Computed values

* monoclinic zirconium dioxide [P21/c], Mg_Zr-Cl_O complex, charge 0, spin 1/2, on the O site with 3 Zr at a mean 2.09 Å, about C1 symmetry, nucleus: Cl with 1 Mg at 2.34 Å, 3 Zr at 2.49 to 3.26 Å and 1 O at 2.50 Å, part of the defect, 2.5 Å from the atom with the most spin: HSE06 (remark: this charge is never the stable one; the isotropic part lacks core polarization; in a test radical the isotropic part was over 25% off the all-electron value) isotropic part of the ³⁵Cl hyperfine interaction 49.1 MHz, ³⁵Cl dipolar hyperfine constant T (A∥ = a_iso + 2T) 20.4 MHz
* 4H-silicon carbide [P63mc], Ti_Si-Cl_C complex, 4H polytype, charge 0, spin 1/2, on the quasi-cubic site of C and the quasi-cubic site of Si, about Cs symmetry, nucleus: Cl with 2 Si at 2.22 to 2.24 Å and 1 Ti at 2.41 Å, part of the defect, 2.41 Å from the atom with the most spin: r2SCAN on HSE06 geometries (remark: the ground state is unsure; the isotropic part lacks core polarization; in a test radical the isotropic part was over 25% off the all-electron value) isotropic part of the ³⁵Cl hyperfine interaction -4.64 MHz, ³⁵Cl dipolar hyperfine constant T (A∥ = a_iso + 2T) -0.39 MHz